| Crystal | Symmetry | Method | Remark | Lowest q = 0 optical phonon frequency ν_opt (minus sign if imaginary) [cm-1] |
|---|---|---|---|---|
| ScAsS2 | C2/c, No. 15 | SevenNet-0 (machine-learned potential) | doubtful: it relaxed to a cell whose proportions differ from the given one's by over 8% | -199.1 |